First-principles data

When Cu16InB15S32 [P-4] is calculated with r²SCAN, the magnetization M is 0.00 μ_B/atom.
We ran r²SCAN on tetragonal Ga1 O8 Rb1 Sb2 Zn1 [P42/m, no. 84] and found that its magnetization M is 0.00 μ_B/atom.
We ran r2SCAN+rVV10 on rhombohedral As3 In3 Mg1 Te1 [R3m, no. 160] and found that its magnetization M is 0.00 μ_B/atom.
When tetragonal Mn1 Si1 Zr1 [P4/nmm, no. 129] is calculated with r²SCAN, the magnetization M is 0.00 μ_B/atom.
When Li2YSiN3 [P-1] is calculated with r²SCAN, the magnetization M is 0.00 μ_B/atom.
When trigonal Ra1 Se4 Zn3 [P3121, no. 152] is calculated with r2SCAN+rVV10, the magnetization M is 0.00 μ_B/atom.
When Ca2CrN3 [C2/c] is calculated with r²SCAN, the magnetization M is 0.00 μ_B/atom.
When WO3 [P4/nmm] is calculated with HSE06, the magnetization M is 0.00 μ_B/atom.